{"compound": "clean (111) surface of platinum", "system": "surface Pt atom (bonded to H and 9 Pt, and to Si of the adsorbate; 0.1 Å above the adsorbate-free surface's top heavy atom; one of 3 alike) beside reacted Si2H6 (split into 2 × SiH (on Pt) and 4 × H (on Pt)), coverage 0.94 per nm²", "method": "r2SCAN+rVV10", "remark": "other products may be lower", "platinum–hydrogen bond length [Å]": 1.84, "shortest Pt-Pt bond distance [Å]": 2.74, "max. Pt-Pt bond distance [Å]": 2.88, "bond length between surface Pt and adsorbate Si [Å]": 2.27}